DFT results

1. additional boron atom in the amorphous TiB₂ matrix, relaxed from the largest voids, site-averaged: r2SCAN (remark: a learned potential made the glass) Bader charge of B at its equilibrium site -0.57 e, B Bader volume at the local minimum 8.8 Å³, μ(B) at the equilibrium site 0 μ_B, shortest interatomic distance from B after relaxation 1.69 Å